TaSiC2 (space group P3m1), P3m1 site ordering, fraction of unlike pairs = 12% by DFT (PBE) -> D(E) averaged from about 0.4 eV below to about 0.4 eV above EF 0.220 states/eV per atom
TiCoCu2Al8 (space group P422) by RPBE (remark: doubtful: it includes the strain energy of another functional's geometry) -> heat of formation -0.11 eV/atom